DFT results

When a (110)-oriented surface of Cu1 Ga1 Se3 Zr1 (Cmcm, No. 63) (10.8 Å film) is calculated with GGA-PBEsol, the VBM depth below vacuum is 5.0 eV.
When Ti_Nb (site 3 of 3) in Mo6 Nb5 Ta1 (C2/m, No. 12) (1 in 10) is calculated with SG4, the density of states within about 0.4 eV of the Fermi energy is 0.815 states/eV per atom.